Compound, Space group, Case, Functional, Result
BiSb3Se2Te4, R3m, -1.5% biaxial strain in the (0001) plane, PBE+D3(BJ), unit cell dimension c 59.80 Å; ρ_calc 6.934 g/cm³; nearest-neighbor distance averaged over all atoms 2.988 Å; minimum first-shell coordination distance d_min of Bi 3.028 Å; largest Bi–ligand distance in the first coordination shell 3.058 Å; out-of-plane strain normal to (0001) 1.657 %
SrCaBi, I4/mmm, -, SevenNet-0 (machine-learned potential), bulk modulus 24 GPa
Ca2TiSiO6, Fm-3m, "+4.5% biaxial strain in the (001) plane, other dimensions held", r2SCAN+D3(BJ), theoretical minimum direct band gap 2.532 eV
RbCaI3, Pnma, -, revPBE, theoretical E_gap 3.7 eV
HfPtSi, F-43m, -1% biaxial strain in the (110) plane, PBE0@PBE, theoretical minimum direct band gap 3.237 eV
MoReS4, Cm, -, PBE+D3(BJ), minimum first-shell coordination distance d_min of Mo 2.398 Å; largest Mo–ligand distance in the first coordination shell 2.444 Å
germanium carbide, -, "atomically thin sheet, +1.6% uniaxial strain along a shortest lattice vector", PET-MAD-S 1.6 (machine-learned potential), "strain energy per atom 5.292 meV atom⁻¹; in-plane uniaxial stress (+ tensile, − compressive) 2.291 N/m"
KH2PO3S, Cm, +1% biaxial strain in the (010) plane, optB88-vdW, theoretical E_gap 4.5 eV